Simulation summary

PET-MAD-S 1.6 (machine-learned potential) predicts that Ti3NbPd8 in Immm, orthorhombic (remark: doubtful: the cell and its end members may not have kept one structure) has a ΔH_mix relative to NbPd2 (I4/mmm) and TiPd2 (I4/mmm) of 5.216 meV/atom.